Computed values

formula & system & method & Bader charge on the reacting Cu atom in the transition state [e] & Bader charge on the reacting N atom in the transition state [e] & Bader charge on the reacting Hf atom in the transition state [e] & Bader charge on the reacting Cl atom in the transition state [e] \\
\hline
bare Cu(110) & reaction [C6H6N]* + HfCl4 → Cl* + [C6H6N]HfCl3* at a full inhibitor layer of aniline (bound by aniline → C6H6N* + ½ H2; 3.7 per nm²), 1.08 nm² cell & r2SCAN+rVV10 & 0.21 & -1.31 & 2.40 & -0.61 \\